Ag2TiO3 (space group C2/m) by hybrid DFT (HSE06) → ΔEf -1.61 eV per atom
La8Sc7RhO24 (space group P-1) by hybrid DFT (HSE06) → ΔEf -3.51 eV per atom